First-principles data

Crystal & Space group & Functional & Result \\
\hline
Cu1 Sb1 Se3 Sr1 & P2$_{1}$/m & r²SCAN+rVV10 shifted to the HSE06 gap & refractive index at 589 nm (at 25° from a) 3.47; refractive index at 589 nm (at 38° from c) 3.83; refractive index at 589 nm (along b) 3.84 \\
GeBr2 & P21/c & r²SCAN+rVV10 & theoretical band gap 3.0 eV \\
double perovskite Sr$_{2}$ScOsO$_{6}$ & - & HSE06 & theoretical least direct gap 2.12 eV \\
Cr1 V5 W2 & I4/mmm & r²SCAN & volume 14 Å³/atom \\
Br6 Ce1 Li1 Tl2 & P2$_{1}$/c & r²SCAN+U & mean Bader basin volume (Li) 4.1 Å³; mean Bader basin volume (Tl) 32.9 Å³; mean Bader basin volume (Ce) 20.8 Å³; mean Bader basin volume (Br) 39.7 Å³ \\
CdBe2F6 & C2/c & r²SCAN & mean electron effective mass 0.75 m_e \\
Sr2MgCu4Ga3 & P-4m2 & r²SCAN & absorption of a small sphere in water (400 to 700 nm) 31 μm²/μm³; absorption of a small sphere in water (700 to 1350 nm) 4.3 μm²/μm³ \\
Ti2IrS6 & C2/m & r²SCAN+rVV10 & colour CIELAB (L*) 66; colour CIELAB (a*) 1; colour CIELAB (b*) 0.00; colour CIELAB (C*) 1 \\